We ran r²SCAN+rVV10 on a slab model of the monoclinic Hf$_{0.5}$Zr$_{0.5}$O$_2$ ($\bar{1}$11) surface (P21/c, free-standing, 5 cation layers) (Hf and Zr in alternate planes, with 2 × (O replaced by NH) on each face per 44 Å² cell) (remark: not checked against measurements) and found that its cation layer 1–2 spacing (surface layer = 1, avg. of both sides) is 3.119 angstrom and its cation layer 2–3 spacing (surface layer = 1, avg. of both sides) is 3.160 angstrom.
We ran scalar-relativistic r²SCAN on the cesium–bismuth neutral-atom pair in isolation (lowest electronic state found, relative to the separate atoms) (remark: not checked against measurements) and found that its energy relative to the separated atoms at R = 0.4 Å is 9535.6 eV, its energy relative to the separated atoms at R = 0.45 Å is 6725.7 eV, its energy relative to the separated atoms at R = 0.5 Å is 4902.7 eV, its energy relative to the separated atoms at R = 0.6 Å is 2737.1 eV, its energy relative to the separated atoms at R = 0.7 Å is 1604.3 eV and its energy relative to the separated atoms at R = 0.8 Å is 993.7 eV.
When AlHMe2 adsorbed on bare Co(0001) (coverage 1.19 per nm², reacted: split into AlCH3 (on Co), H (on Co) and CH3 (on Co), 1 Al-H and 1 Al-C bonds opened) is calculated with vdW-DF2 (remark: the same calculation in r2SCAN+rVV10 missed its lab check; counts from the monomer, though the vapour can be largely dimers), the adsorption energy of the reacted state relative to the gas-phase molecule (negative if exothermic) is -1.20 eV.
We ran harmonic transition-state theory on optB88-vdW//rev-vdW-DF2 on the reaction (EtCp)* → cyclo[C(CHCH3)CHCHCHCH]* + H* on Ni-terminated δ-Ni2Si(100) (axes b < a < c) (remark: the same calculation in rev-vdW-DF2 missed its lab check on barriers) and found that its log10 k$_{fwd}$ (s⁻¹) at 200 °C is 7.2, its log10 k$_{fwd}$ (s⁻¹) at 300 °C is 8.1, its log10 k$_{fwd}$ (s⁻¹) at 400 °C is 8.9 and its log10 of the reverse rate coefficient in s⁻¹ per surface site at 300 °C, for unit coverages of the reacting species is 7.3.
When the chlorine–rhenium neutral-atom pair in isolation (lowest electronic state found, head-on collision, by centre-of-mass energy) is calculated with scalar-relativistic CCSD(T) (remark: not checked against measurements; lacks spin-orbit coupling, which matters here), the closest-approach distance at 1 eV is 1.745 angstrom, the closest-approach distance at 3 eV is 1.676 angstrom, the closest-approach distance at 10 eV is 1.530 angstrom, the closest-approach distance at 30 eV is 1.320 angstrom and the closest-approach distance at 100 eV is 1.061 angstrom.
We ran LAK on r²SCAN geometries on an O atom (bonded to 2 In and 2 Zn; 3.51 Å from the defect) at interstitial H (charge -1; as H on metal; nearest metals Zn at 1.7 Å, Zn at 1.8 Å, In at 2.7 Å, Zn at 2.7 Å and Zn at 2.9 Å) in amorphous indium-zinc oxide (1:3 In:Zn) (remark: such values missed their lab check; a learned potential made the glass; usually not the lowest form at this charge) and found that its ¹⁷O quadrupolar coupling constant C_Q is 1.88 MHz.
We ran r²SCAN molecular dynamics on the recoil ejection of HfF from the surface of initially bare monoclinic HfO2(-111), then modified (O replaced by 2 F: 5.3 per nm²) (kick along the outward normal to the group HfF as a whole, which has 3 Hf-O and 4 Hf-F bonds to the surface and whose Hf lies 1.86 Å below the highest atom, 1.31 nm² cell at 0 K, one trajectory after a recoil of 20.54 eV) (remark: may be off, as the trajectory didn't conserve energy well) and found that its restoring force on HfF at 13.13 fs is 3.70 eV/Å, its restoring force on HfF at 23.66 fs is 5.56 eV/Å, its restoring force on HfF at 37.04 fs is 7.25 eV/Å, its restoring force on HfF at 51.36 fs is 7.73 eV/Å, its restoring force on HfF at 68.49 fs is 4.32 eV/Å and its restoring force on HfF at 88.5 fs is 5.69 eV/Å.
We ran PBE0-D3(BJ)//ωB97X-D3(BJ) on the pre-reaction complex for the gas-phase abstraction reaction Al(CH$_3$)$_2$Cl + SiH$_3$ → Al(CH$_3$)$_2$ + SiH$_3$Cl (doublet) (remark: not checked against measurements) and found that its 298 K enthalpy referenced to the isolated reactants is -37.5 kJ mol⁻¹.
When the dissociation of gaseous Fe(CO)$_3$(N$_2$) into Fe(CO)$_2$(N$_2$) and CO is calculated with PBE0-D3(BJ)//ωB97X-D3(BJ) (remark: not checked against measurements; a ground state's spin is unsure), the dissociation energy at 0 K is 1.41 eV.
We ran DFT-PBEsol on Sc-doped wurtzite GaN with Sc on 45.8% of cation sites (stress-free, one quasi-random Ga26Sc22N48 cell) (remark: the same calculation in r2SCAN+rVV10 missed its lab check) and found that its high-frequency relative permittivity ε$_∞$ perpendicular to c is 6.35 and its optical dielectric constant along the c-axis is 6.62.
We ran DFT-r2SCAN on a regular Si-Si bond with added H and OH near the interface of nitrided SiO2 on Si(001) (1.2 Å into the Si from interface 1) (remark: one site in one model; this method missed its lab check) and found that its length of the Si-H bond, charge 0 is 1.520 angstrom, its Si-H stretch harmonic vibrational frequency in the 0 charge state is 1954 1/cm, its anharmonic Si-H stretch vibration wavenumber, q = 0 is 1884 1/cm, its harmonic vibrational frequency of the Si-D stretch, charge 0 is 1406 1/cm and its Si-D stretch frequency including anharmonicity, defect charge 0 is 1368 1/cm.
When N(CH3)2 adsorbed on Sc/Si-terminated ScSi(010) (axes c < a < b) is calculated with r²SCAN+rVV10//rev-vdW-DF2 (remark: the same calculation in rev-vdW-DF2 missed its lab check), the ΔE$_f$ (vs. CH$_4$(g), NH$_3$(g), H$_2$(g)) is 0.93 eV.
We ran DFT-r2SCAN on an O atom (bonded to 2 In and 2 Zn at 2.04 to 2.18 Å) in a-InGaZnO (In:Ga:Zn = 1:1:4) (defect-free, quenched sample 1) (remark: such values missed their lab check; a learned potential made the glass; the sign means little, as η is near 1) and found that its ¹⁷O quadrupolar coupling constant C_Q is -2.66 MHz and its electric-field-gradient (EFG) asymmetry η is 0.99.
When the reaction NH3(g) → NH2* + H* (dissociative adsorption; NH2 goes to the Al atom and H to the N atom) at two bonded surface atoms (bare Al and bare N) on clean AlN (11$\bar{2}$0) (1.07 nm² cell) is calculated with RPBE//r²SCAN+rVV10 (remark: not checked against measurements), the reactant adsorption energy (negative if bound) is -1.36 eV and the reaction energy relative to the separated reactants is -1.02 eV.
When Pd$_3$As (I$\bar{4}$, #82) (r2SCAN structure) is calculated with r²SCAN + SOC, the areal ballistic conductance for transport normal to the (001) plane is 0.388 ×10¹⁵ S/m², the areal ballistic conductance for transport normal to the (100) plane is 0.240 ×10¹⁵ S/m², the areal ballistic conductance for transport normal to the (110) plane is 0.244 ×10¹⁵ S/m², the areal ballistic conductance for transport normal to the (101) plane is 0.369 ×10¹⁵ S/m² and the areal ballistic conductance for transport normal to the (111) plane is 0.354 ×10¹⁵ S/m².
When the asymmetric 43.2° grain boundary (5 -8 4)/(-10 -2 1) (Σ35) in CsCl-type NiAl is calculated with RPBE (remark: not checked against measurements; may depend on the cell's size), the GB energy is 1.01 J m-2.